DFT results

Crystal; System; Functional; Remark; Size of the quadrupole coupling C_Q of ²H (mean over the 7 sites where it's bonded to 1 Ga and 1 Zn) [MHz]; Size of the quadrupole coupling C_Q of ²H (mean over the 3 sites where it's bonded to 2 In) [MHz]; Size of the quadrupole coupling C_Q of ²H (mean over the 7 sites where it's bonded to 1 In and 1 Zn) [MHz]
low-density amorphous InGaZnO4 (5.24 g/cm³); H on metal at an O vacancy holding one H (charge +1); DFT-r2SCAN; "such values missed their lab check, which had only other elements; a learned potential made the glass; some sites aren't minima in HSE06; some sites include a lasting rearrangement of the glass"; 0.081; 0.058; 0.055